Simulation summary

| Crystal | Case | Theory | Remark | Result |
|---|---|---|---|---|
| Mg-doped anatase TiO₂ with 1 Mg substituting for Ti and 1 oxygen vacancy per 12 formula units | lowest arrangement found, stress-free, space group P1, the ideal anatase cell's axes a ≤ b | r²SCAN+rVV10 | not checked against measurements; an anion lies between two sites, so this means little; includes local shifts around the defects | mean Ti polar displacement ⟨ua⟩ 0.005 Å; mean Ti polar displacement ⟨ub⟩ 0.071 Å; average Ti polar off-centering along c 0.051 Å; ionic dipole moment per unit volume from formal charges 13.9 μC cm⁻² |
| rutile TiO2 with 1 Hf for Ti in 8 formula units | (101) film clamped to the lattice of SnO2, space group P1, the ideal rutile cell's axes | GGA-PBEsol | not checked against measurements; for one orientation of the dopants; undoped rutile TiO2 comes out much too soft; includes local shifts around the defects | mean Ti polar displacement ⟨ua⟩ 0.033 Å; mean Ti polar displacement ⟨ub⟩ 0.034 Å; average Ti polar off-centering along c 0.014 Å |
| (Na, F) co-substituted perovskite SrTiO₃ (1 Na on Sr sites and 1 F on O sites per 8 formula units) | lowest arrangement found, stress-free, space group Cm, pseudocubic axes a ≤ b ≤ c | r²SCAN+rVV10 | not checked against measurements; omits the quantum motion that keeps real SrTiO3 non-polar; includes local shifts around the defects | mean Ti polar displacement ⟨ua⟩ 0.064 Å; mean Ti polar displacement ⟨ub⟩ 0.064 Å; average Ti polar off-centering along c 0.034 Å |
| Ruddlesden-Popper Sr₃Ti₂O₇ with 4 Sr replaced by Ba per 2 formula units | lowest arrangement found, stress-free, space group Fmm2, the ideal Ruddlesden-Popper cell's axes a ≤ b | r²SCAN+rVV10 | not checked against measurements; functionals disagree on whether it's polar; includes local shifts around the defects | mean Ti polar displacement ⟨ua⟩ 0.055 Å; mean Ti polar displacement ⟨ub⟩ 0.055 Å; average Ti polar off-centering along c 0.000 Å |